HSE06 predicts that the point defect V_{Cr}× (site 2 of 2) in MnCr2GeSe6 [R3, no. 146] (30-atom cell) has a D(E) averaged from about 0.4 eV below to about 0.4 eV above EF of 0.270 states/eV per atom, a spin polarization around the Fermi energy of 71.66 %, a total spin magnetic moment of the cell of 26.89 μB and a largest atomic spin magnetic moment of 4.282 μB.